{"formula": "distorted cubic TaN(100) without adsorbates", "case": "surface Ta atom (bonded to 4 N, and to C of the adsorbate; 0.7 Å below the adsorbate-free surface's top heavy atom; one of 2 alike) beside reacted CF2 (split into C (on N and Ta) and 2 × F (on Ta)), coverage 0.65 per nm²", "xc": "r²SCAN+rVV10", "remark": "the thin slab distorts; the surface is metastable, as it has a lower form; other products may be lower", "shortest Ta-N bond distance [Å]": 2.13, "longest Ta–N bond length [Å]": 2.26, "Ta(surface)-C(adsorbate) bond distance [Å]": 2.16}